{"formula": "B-niobium(V) oxide", "case": "silver interstitial (Ag_i)", "xc": "hybrid DFT (HSE06)", "minimum Ag–O interatomic distance in charge state +5 [Å]": 1.92, "minimum Ag–O interatomic distance in charge state +4 [Å]": 1.95, "minimum Ag–O interatomic distance in charge state +3 [Å]": 1.97, "minimum Ag–O interatomic distance in charge state +2 [Å]": 2.05, "minimum Ag–O interatomic distance in charge state +1 [Å]": 2.09}